formula	space group	functional	computed least direct gap [eV]
Ag2CuO4	P-1	r2SCAN+U	0.25
HfGeI6	R3	HSE06 hybrid DFT	2.85